crystal	case	method	remark	result
W(110) (clean surface)	reaction HfCp(NMe2)3 → C11H22HfN3* + H* (by C-H scission; HfCp(NMe2)3 = (cyclopentadienyl)tris(dimethylamido)hafnium) at a full inhibitor layer of aniline (bound by aniline → C6H6N* + ½ H2; 2.7 per nm²), 1.48 nm² supercell	optB88-vdW//r2SCAN+rVV10	not checked against measurements	transition-state energy (relative to the separated reactants) 0.27 eV; activation barrier (from the adsorbed state) 1.39 eV; shift of the transition-state energy by the inhibitor (inhibited less uninhibited surface, each at its best site) 2.79 eV
bare amorphous HfO$_2$ substrate	(cyclopentadienyl)tris(dimethylamido)hafnium adsorbed, supercell area 1.19 nm², p$_{gas}$ = 10 Pa	transition-state theory on HSE06-D3(BJ)//r2SCAN+rVV10	not checked against measurements; crowded by its periodic images; one patch of a glass that a learned potential made	log10 of the equilibrium fractional coverage by the intact molecule, ignoring reactions (250 °C) 0.0
a-SiO$_2$ (4.1 OH/nm²)	reaction O-[C3H9Si]* + Ni(dmap)2 → O-Ni(dmap)* + [C3H9Si]dmap (Ni(dmap)2 = bis(1-dimethylamino-2-propoxo)nickel) at a full inhibitor layer of (dimethylamino)trimethylsilane (bound by SiMe3(NMe2) + H* → SiC3H9* + C2H7N; 2.8 per nm²), 1.45 nm² supercell	ωB97M-V//r2SCAN+rVV10	not checked against measurements; a higher saddle may lie on the way; crowded by its periodic images; one patch of a glass that a learned potential made; the slab has a lower form	activation barrier (from the adsorbed state) 2.22 eV
bare TiN(100) slab	inhibitor layer of tris(dimethylamino)(methyl)silane (bound by SiMe(NMe2)3 → SiC7H20N3* + ½ H2), 1.78 nm² supercell	RPBE//r2SCAN+rVV10	r2SCAN+rVV10 missed its lab check on layers' densities and losses; its electronic state is in doubt; this layer may not form	reaction energy per added molecule (from 0 to 0.6 per nm²) 1.79 eV